ScTlSe₂ [R3̄m, #166]; r2SCAN+rVV10; rms displacement along one axis at 298 K (Tl): 0.148 Å; rms displacement along one axis at 298 K (Sc): 0.094 Å; rms displacement along one axis at 298 K (Se): 0.093 Å
rhombohedral cobalt hexafluorozirconate [R3̄, #148]; r2SCAN+U; rms displacement along one axis at 298 K (Co): 0.093 Å; rms displacement along one axis at 298 K (Zr): 0.089 Å; rms displacement along one axis at 298 K (F): 0.137 Å
Ti₃FeS₆ [P3̄1c, #163]; r²SCAN; rms displacement along one axis at 298 K (Fe): 0.148 Å; rms displacement along one axis at 298 K (Ti): 0.090 Å; rms displacement along one axis at 298 K (S): 0.084 Å
TaTiFeO₆ [P4₂nm, #102]; r2SCAN+U; rms displacement along one axis at 298 K (Fe): 0.067 Å; rms displacement along one axis at 298 K (Ti): 0.079 Å; rms displacement along one axis at 298 K (Ta): 0.069 Å; rms displacement along one axis at 298 K (O): 0.071 Å